DFT results

- As2 Li8 Te1 in Immm: r2SCAN meta-GGA formation energy from the elements -0.89 eV/atom
- FeOCl-type HfNCl: r2SCAN meta-GGA ε_∞ 4.66
- KSnBr3 in Cmcm: r2SCAN+rVV10 net magnetization 0.00 μB/atom
- NH3OF4 in P1, no spin: r2SCAN+rVV10 V/N 10.3 Å^3/atom
- In1 S1 Si1 in R-3m: a calculation of effective masses (r2SCAN on HSE06's structure, without spin-orbit coupling) abs(E_v↑ − E_v↓) 0.00 eV, mean m* of the heavier charge carrier (r²SCAN) 0.67 m₀
- YB2C2 in P4/mbm: r2SCAN meta-GGA Fermi velocity (RMS average) 7.59 10⁵ m/s
- In1 Li1 Zn1 in Pmma: r2SCAN meta-GGA D_calc 5.78 g cm⁻³, formation energy ΔE_cp relative to the most competing phases 58 meV/atom, cohesive energy 2.03 eV/atom, DOS(E_F) 0.26 per eV per atom
- double perovskite Ba2InNbO6: r2SCAN meta-GGA electron effective mass m* 2.43 m₀
- Al1 Be1 Re3 Si4 in I4mm, wavelength: 633, thickness: 10: r2SCAN meta-GGA solar absorptivity of a planar surface 58 %, visible light transmittance of a film 10 nm thick 36 %, width of the hyperbolic energy window 0.00 eV, reflectance contrast between polarisations at 633 nm 7 points
- O3 Sb2 in Ama2: r2SCAN+rVV10 formation energy ΔE_cp relative to the most competing phases 34 meV/atom
- A15 Nb3Sb: r2SCAN meta-GGA width of the hyperbolic energy window 0.00 eV, CIELAB chroma C*_ab 3, perceptual lightness L* 80, a* (CIE 1976 L*a*b*) -3, CIELAB yellow-blue coordinate b* 1, minimum plasma energy over polarizations 2.43 eV
- defect chalcopyrite CdGa2Se4 in I-4: G0W0@r2SCAN offset of the lowest direct bandgap above the fundamental bandgap in one-shot GW before excitonic corrections 0.00 eV
- Al1 Sb1 Zr1 in Pnma, wavelength: 633, thickness: 10: GGA-PBEsol minimum plasma energy over polarizations 2.07 eV, power reflection coefficient at 633 nm 55 %, plasmonic quality factor −ε_1/ε_2 at 633 nm 0.00, perceptual lightness L* 78, a* (CIE 1976 L*a*b*) 0.00, CIELAB yellow-blue coordinate b* 4
- Zr2N2ICl in Pmm2: r2SCAN+rVV10 formation energy from the elements -1.89 eV/atom
- Br6 Cs2 Mn1 V1 in Fm-3m: r2SCAN+U+rVV10 formation energy from the elements -1.58 eV/atom
- Au1 Rb1 in Cmcm: HSE06 hybrid DFT computed smallest direct band-gap energy E_g,dir 0.29 eV